First-principles data

We ran HSE on Cr on Ge's site in cristobalite-like GeSe2 (I-42d) (remark: less sure for a partly filled d or f shell; the host's gap may be too narrow; this method missed its lab check) and found that its acceptor ionization energy (0/-) is 0.94 eV, its (0/-) acceptor level below the conduction band is 1.54 eV, its (-/2-) double acceptor level above the valence band is 1.89 eV and its (-/2-) double acceptor level below the conduction band is 0.58 eV.
We ran HSE on a C_Sb center in orthorhombic Sb2Se3 (Pnma) (substitutional on Wyckoff letter c (multiplicity 4), selenium coordination number 5, mean neighbour distance 2.84 Å) (remark: not checked against measurements) and found that its (+/0) donor level above the valence band is 0.99 eV, its donor ionization energy (+/0) is 0.47 eV, its acceptor ionization energy (0/-) is 1.29 eV and its (0/-) acceptor level below the conduction band is 0.18 eV.
We ran dielectric-dependent range-separated hybrid r²SCAN on Si-for-Hf substitution in a freestanding 1T-phase HfS2 monolayer (remark: such values missed their lab check) and found that its (2+/0) transition level above the valence band is 0.60 eV, its (2+/0) transition level below the conduction band is 2.46 eV and its Fermi-level position of the +2/0 charge-state transition, with the vacuum level as zero is -6.90 eV.
When Ag-for-Pt substitution in a freestanding 1T-phase PtSe2 monolayer is calculated with r²SCAN+rVV10+SOC (remark: such values missed their lab check), the (+/0) donor level above the valence band is -0.19 eV, the donor ionization energy (+/0) is 1.58 eV, the Fermi-level position of the +1/0 charge-state transition, with the vacuum level as zero is -5.94 eV, the acceptor ionization energy (0/-) is 0.84 eV, the (0/-) acceptor level below the conduction band is 0.55 eV and the Fermi-level position of the 0/-1 charge-state transition, with the vacuum level as zero is -4.91 eV.
We ran DD-r²SCAN on the Hf_In-Va_O complex in ZnGaInO4 (P2/m) (cation-ordered cell, In site with 6 O neighbours (mean In–O 2.19 Å), O site with 1 Ga + 3 In neighbours (mean 2.15 Å), total moment 0 μB at q = +3 and 1 μB at q = +2) (remark: one charge is never the lowest (negative U); the pair isn't bound at some charges) and found that its (3+/2+) triple donor level above the valence band is 3.31 eV and its (3+/2+) triple donor level below the conduction band is 0.77 eV.
We ran HSE on Fe on C's site in 3C-SiC (F-43m) (remark: less sure for a partly filled d or f shell; this method missed its lab check) and found that its (3+/2+) triple donor level above the valence band is 0.43 eV, its (3+/2+) triple donor level below the conduction band is 1.79 eV, its (2+/+) double donor level above the valence band is 1.16 eV, its (2+/+) double donor level below the conduction band is 1.07 eV, its (+/0) donor level above the valence band is 1.91 eV and its donor ionization energy (+/0) is 0.32 eV.
We ran HSE on W on Hf's site in monoclinic HfO2 (P21/c) (net spin 0 μB at charge +2 and 1 μB at charge +1) and found that its (2+/+) double donor level above the valence band is 2.80 eV and its (2+/+) double donor level below the conduction band is 2.92 eV.
When a H_i center in B-Nb2O5 is calculated with HSE (remark: a lower state may be missing; the host's gap is unsure; not checked against measurements), the (+/0) donor level above the valence band is 3.66 eV and the donor ionization energy (+/0) is 0.52 eV.
When a C_i center in Al7BN8 (Cm) (ordered alloy) is calculated with DD-RSH-CAM (remark: a lower state may be missing; a charge may not be stable; this method missed its lab check), the acceptor ionization energy (0/-) is 4.12 eV, the (0/-) acceptor level below the conduction band is 1.80 eV, the (-/2-) double acceptor level above the valence band is 4.29 eV and the (-/2-) double acceptor level below the conduction band is 1.62 eV.
When a Ga_Hf center in ordered Hf0.5Zr0.5O2 (Pc) (μ_tot(q = -2) = 1 μB, μ_tot(q = -3) = 0 μB) is calculated with DD-r²SCAN (remark: one charge is never the lowest (negative U); the same atoms are lower as another defect), the (2-/3-) triple acceptor level above the valence band is 5.68 eV and the (2-/3-) triple acceptor level below the conduction band is 0.65 eV.
When an adatom of C on free-standing monolayer 2H-MoTe2 is calculated with rev-vdW-DF2 (remark: the same atoms are lower as another defect; such values missed their lab check), the (2+/+) double donor level above the valence band is -0.16 eV, the (2+/+) double donor level below the conduction band is 1.27 eV, the Fermi-level position of the +2/+1 charge-state transition, with the vacuum level as zero is -5.24 eV, the (+/0) donor level above the valence band is 0.49 eV, the donor ionization energy (+/0) is 0.62 eV and the Fermi-level position of the +1/0 charge-state transition, with the vacuum level as zero is -4.59 eV.
When the Al_Zn-Va_Zn complex in wurtzite ZnO (P63mc) (most stable configuration of each charge state) is calculated with DD-r²SCAN (remark: its two charges lie on unlike sites or axes; not checked against measurements), the (+/0) donor level above the valence band is 0.89 eV, the shift per unit pressure of the (+1/0) defect level measured from the valence band edge, E_T − E_V is -19 meV/GPa and the pressure coefficient of E_C − ε(+1/0) is 35 meV/GPa.
We ran dielectric-dependent range-separated hybrid r²SCAN on a vacancy of Se in free-standing monolayer WSe2 (2H) under 4% biaxial tension (remark: such values missed their lab check) and found that its acceptor ionization energy (0/-) is 1.70 eV, its (0/-) acceptor level below the conduction band is 0.26 eV and its Fermi-level position of the 0/-1 charge-state transition, with the vacuum level as zero is -4.15 eV.
We ran dielectric-dependent range-separated hybrid r²SCAN on the S vacancy in free-standing puckered monolayer SnS (remark: such values missed their lab check) and found that its (+/0) donor level above the valence band is 1.24 eV, its donor ionization energy (+/0) is 1.84 eV, its Fermi-level position of the +1/0 charge-state transition, with the vacuum level as zero is -4.43 eV, its acceptor ionization energy (0/-) is 2.25 eV, its (0/-) acceptor level below the conduction band is 0.84 eV and its Fermi-level position of the 0/-1 charge-state transition, with the vacuum level as zero is -3.42 eV.
We ran rev-vdW-DF2 on a vacancy of Sn beside a vacancy of S in free-standing monolayer 1T-SnS2 (remark: an unsure charge correction; such values missed their lab check) and found that its (0/2-) transition level above the valence band is 1.89 eV, its (0/2-) transition level below the conduction band is -0.41 eV and its Fermi-level position of the 0/-2 charge-state transition, with the vacuum level as zero is -5.05 eV.
We ran HSE on freestanding 1T-ZrSe2 monolayer with one Au adatom (remark: a charge is only barely stable; such values missed their lab check) and found that its acceptor ionization energy (0/-) is 1.17 eV, its (0/-) acceptor level below the conduction band is 0.04 eV and its Fermi-level position of the 0/-1 charge-state transition, with the vacuum level as zero is -5.01 eV.
When a Sc_Ce center in ceria (CeO2) (Fm-3m) is calculated with G0W0 from r²SCAN + r²SCAN relaxation energies (remark: less sure for a partly filled d or f shell; r2SCAN misplaces the host's 4f levels; the host's gap may be too narrow; not converged with the cell's size; not checked against measurements), the (2+/+) double donor level above the valence band is 0.65 eV.
We ran DD-RSH-CAM on a S_Si center in c-Si and found that its (2+/+) double donor level above the valence band is 0.40 eV, its (2+/+) double donor level below the conduction band is 0.69 eV, its (+/0) donor level above the valence band is 0.75 eV and its donor ionization energy (+/0) is 0.33 eV. Measurements on Si (Fd-3m) find a defect level below the conduction band of 0.59 eV (for S, double donor, +/2+ transition, substitutional), a defect level below the conduction band of 318 meV (for S, substitutional double donor, neutral state D0 (0/+)) and a defect level below the conduction band of 0.37 eV (single crystal, for S, donor, singly ionized S center, infrared absorption).
When an Ar_i center in diamond (C) is calculated with G0W0 from r²SCAN + r²SCAN relaxation energies (remark: the carriers may be the host's own; a lower state may be missing; the host's gap may be too narrow; not converged with the cell's size; not checked against measurements), the (+/0) donor level above the valence band is 1.73 eV.
We ran HSE06 on r²SCAN geometries on a single interstitial Pb atom in a-Si3N4 (most stable site in each amorphous cell, cell-averaged) (remark: not checked against measurements; a learned potential made the glass; the guest binds to a flaw of the glass in some cells) and found that its (2+/0) transition level above the valence band is 1.85 eV.
We ran r²SCAN+rVV10 with HSE06 band edges + a hydrogenic model with r²SCAN's band mass on a Na_i center in rhombohedral Sb2Te3 (remark: an unsure finite-size correction; a lower state may be missing; spin-orbit coupling matters here, and is left out; this method missed its lab check) and found that its (+/0) donor level above the valence band is 0.43 eV and its donor ionization energy (+/0) is 0.00 eV.
When N-for-S substitution in a freestanding 1T-phase ZrS2 monolayer is calculated with r²SCAN+rVV10+SOC (remark: depends on the cell's size; one charge is never the lowest in HSE06 (negative U); such values missed their lab check), the (+/0) donor level above the valence band is -0.31 eV, the donor ionization energy (+/0) is 1.80 eV and the Fermi-level position of the +1/0 charge-state transition, with the vacuum level as zero is -7.07 eV.
We ran DD-RSH-CAM on a P_O center in ferroelectric NbLiO3 (remark: this method missed its lab check) and found that its (3+/-) transition level above the valence band is 4.83 eV and its (3+/-) transition level below the conduction band is 1.46 eV.
We ran DD-RSH-CAM on an As_Si center in zinc-blende Ge0.5Si0.5 (remark: a less sure level; may be too deep; this method missed its lab check) and found that its (+/0) donor level above the valence band is 1.00 eV and its donor ionization energy (+/0) is 0.01 eV.
We ran HSE on a Zn_Si center in α-quartz SiO2 (μ_tot(q = +2) = 2 μB, μ_tot(q = +1) = 1 μB) (remark: it has rearranged away from the named sites; the same atoms are lower as another defect; the spin is unsure) and found that its (2+/+) double donor level above the valence band is 0.16 eV and its (2+/+) double donor level below the conduction band is 7.66 eV.
When an adatom of Se on free-standing monolayer GaSe is calculated with rev-vdW-DF2 (remark: the same atoms are lower as another defect; such values missed their lab check), the (+/0) donor level above the valence band is -0.06 eV, the donor ionization energy (+/0) is 1.92 eV, the Fermi-level position of the +1/0 charge-state transition, with the vacuum level as zero is -6.07 eV, the acceptor ionization energy (0/-) is 2.27 eV, the (0/-) acceptor level below the conduction band is -0.41 eV and the Fermi-level position of the 0/-1 charge-state transition, with the vacuum level as zero is -3.74 eV.
When an adatom of Au on free-standing monolayer 1T-HfSe2 is calculated with dielectric-dependent range-separated hybrid r²SCAN (remark: such values missed their lab check), the (+/0) donor level above the valence band is 1.47 eV, the donor ionization energy (+/0) is 0.58 eV, the Fermi-level position of the +1/0 charge-state transition, with the vacuum level as zero is -5.02 eV, the acceptor ionization energy (0/-) is 1.58 eV, the (0/-) acceptor level below the conduction band is 0.47 eV and the Fermi-level position of the 0/-1 charge-state transition, with the vacuum level as zero is -4.91 eV.
We ran DD-r²SCAN on an As_Si center in beta-Si3N4 (μ_tot(q = -2) = 1 μB, μ_tot(q = -3) = 0 μB) (remark: it has rearranged away from the named sites; one charge is never the lowest (negative U)) and found that its (2-/3-) triple acceptor level above the valence band is 5.42 eV and its (2-/3-) triple acceptor level below the conduction band is 1.53 eV.
We ran G0W0 from r²SCAN + r²SCAN relaxation energies on a Ge_La center in cubic La2O3 (Ia-3) (site 8a, first coordination shell 6 × O, average site–O distance 2.45 Å) (remark: r2SCAN misplaces the host's 4f levels; the host's gap may be too narrow; not converged with the cell's size; not checked against measurements) and found that its (+/-) transition level above the valence band is 3.19 eV.
When freestanding monolayer h-BN with O2 at the N site is calculated with rev-vdW-DF2 (remark: such values missed their lab check), the (+/0) donor level above the valence band is -0.27 eV, the Fermi-level position of the +1/0 charge-state transition, with the vacuum level as zero is -6.25 eV, the acceptor ionization energy (0/-) is 1.48 eV and the Fermi-level position of the 0/-1 charge-state transition, with the vacuum level as zero is -4.49 eV.
When a Ru_Ge center in diamond-cubic Ge is calculated with HSE (remark: an unsure finite-size correction; spin-orbit coupling matters here, and is left out; less sure for a partly filled d or f shell; this method missed its lab check), the acceptor ionization energy (0/-) is 0.57 eV and the (0/-) acceptor level below the conduction band is 0.19 eV.
We ran HSE on a Cr_Al center in ordered In0.125Al0.875N (Cm) (chemically ordered alloy, 4b site, 4 N neighbors, mean bond length 1.89 Å) (remark: less sure for a partly filled d or f shell; the host's gap may be too narrow; this method missed its lab check) and found that its (+/0) donor level above the valence band is 2.26 eV, its donor ionization energy (+/0) is 2.29 eV, its acceptor ionization energy (0/-) is 3.61 eV and its (0/-) acceptor level below the conduction band is 0.94 eV.